Simulation summary

| Formula | Space group | Case | Theory | Remark | Result |
|---|---|---|---|---|---|
| clean gold (111) surface | - | ordered monolayer of the phosphonic acid C8H19O3P (R-PO(OH)2 → RPO3* + H2, R = octyl), surface density 3.43 molecules per nm², 1 in each cell | optB88-vdW on rev-vdW-DF2 geometries | this kind of calculation missed its lab check; such changes were mostly too negative; noisy by about 0.05 eV; without the herringbone reconstruction | work function change upon coating -0.03 eV |
| ZnInGaO₄ | R3m | Fe_Zn, ordered configuration, +1 charge state, 5 unpaired spins | r2SCAN meta-GGA | - | minimum iron–oxygen separation r_min 1.92 angstrom; k_stretch(Fe–O) for the nearest O 8.1 eV/Å²; d(Fe–O) for the 2nd–4th nearest O atoms 1.92 angstrom; radial force constant k_r between Fe and each of the 2nd to 4th closest neighbouring O atoms 8.7 eV/Å²; Fe–O distance (5th nearest O atom) 2.38 angstrom; bond-stretching force constant k between Fe and its 5th closest O atom -1.1 eV/Å² |
| Cl-loss channel forming TiCl(NH₂)⁻ in DEA to gaseous TiCl₂(NH₂) | - | - | PBE0-D3(BJ)//ωB97X-D3(BJ) | not checked against measurements | thermodynamic threshold (T = 0 K) 4.13 eV |
| the sublimation Ga2(tBu)2(NEtMe)2Cl2(s) → Ga2(tBu)2(NEtMe)2Cl2(g) | - | molecular crystal, space group P-421c, 4 formula units per primitive cell, hypothetical packing copied from the Al analogue | r²SCAN-D4//rev-vdW-DF2 | the same calculation in rev-vdW-DF2 missed its lab check on differences between like compounds | static sublimation energy without vibrational contributions 113.3 kJ/mol; enthalpy of sublimation at 298 K, estimated as the static sublimation energy minus 2RT 108.4 kJ/mol; D4 term of the sublimation energy excluding zero-point and thermal effects 71.2 kJ/mol |